Calculated properties

formula & system & functional & remark & zero-point term in the energy of reaction, referenced to the separated reactants [eV] \\
\hline
Si(110), with one H on each top Si atom & etch step (*Si)(*SiH)2SiI + I2(g) → (*SiH)2SiI2 + *SiI (I2 breaking the Si-Si back bond), 1.25 nm² cell & r2SCAN+rVV10 & a ligand bridges two atoms, which the equation doesn't show; other bonds change too & 0.01 \\